Computed values

Q: What does ωB97M-V//ωB97X-D3(BJ) give for gaseous Mo(NtBu)2(OH)2 (name: bis(tert-butylimido)dihydroxomolybdenum)?
A: The change in the cation's energy on relaxing from the neutral's geometry is -0.84 eV.

Q: What does ωB97M-V//ωB97X-D3(BJ) give for gaseous ZrS2 (name: zirconium disulfide)?
A: The change in the cation's energy on relaxing from the neutral's geometry is -0.31 eV and the change in the anion's energy on relaxing from the neutral's geometry is -0.12 eV.